Calculated properties

Compound & Symmetry & System & measured & Theory & Remark & Result \\
\hline
AlAcN$_{2}$ & Cmce, no. 64 & - & - & r2SCAN+rVV10 & - & magnetization M 0.00 μB per atom \\
TmSeO$_{3}$Cl & Pnma, no. 62 & - & - & r²SCAN & - & energy of the self-trapped hole level above the valence band maximum 1.75 eV; self-trapping energy for holes 0.67 eV \\
Al$_{3}$AuIr$_{5}$Zr & P4/mmm, no. 123 & (100) face & - & r²SCAN & - & surface energy per unit area 2.48 J m-2 \\
(Me2N)3SiH precursor at 100 °C & - & - & - & PBE-D3 & - & energy of reaction on the oxide -0.71 eV; log₁₀(selectivity for oxide) 7.26; log₁₀ of the exposure needed for conformal coating of the hole (Pa·s) 5.33; log10 of the fractional coverage of the slower surface -6.78 \\
AcNi2Al3 & Cmcm & (110) surface & - & RPBE & - & RPBE-calculated carbon adsorption energy ΔE_C* 1.99 eV \\
KLiSiF6 & P63mc & - & - & r²SCAN & - & calculated min. direct gap 8.66 eV \\
Ni$_{2}$LaSrN$_{2}$ & Pmn2$_{1}$, no. 31 & - & - & r²SCAN & - & magnetization M 0.00 μB per atom \\
AmO & Fm-3m & - & density 13.397 g/cm³ (fcc) & r²SCAN & - & crystallographic density D$_{x}$ 13.43 g/cm3; ΔE vs. competing phases 34 meV per atom; cohesive energy 5.36 eV atom⁻¹; total density of states (TDOS) at E$_{F}$ 0.57 per eV per atom \\
PbCuSc & P6$_{3}$mc, no. 186 & - & - & r²SCAN & - & E$_{form}$ -0.39 eV atom⁻¹ \\
Ca2ZnO2Br2 & I4/mmm & - & - & r2SCAN+rVV10 & - & crystallographic density D$_{x}$ 4.35 g/cm3; ΔE vs. competing phases 40 meV per atom; cohesive energy 4.48 eV atom⁻¹ \\
AcAlGe & I41md & (110) surface & - & r²SCAN & - & electron work function 3.33 eV \\
ZrTbSb & I4/mmm, no. 139 & - & - & r2SCAN+rVV10 & 4f moments left out; the magnetic order is undecided & magnetization M 0.00 μB per atom \\